Task: estimate the r2SCAN+rVV10 result for KTaO₃ perovskite (film orientation: (111), biaxial strain: +2%, space group: Cm, No. 8) (remark: not checked against measurements).
Answer: mean bond length of K 2.837 Å, shortest bond of K 2.775 Å, effective coordination number of K 11.9, largest displacement of K from its ideal site 0.05 Å, mean bond length of Ta 2.003 Å and shortest bond of Ta 1.951 Å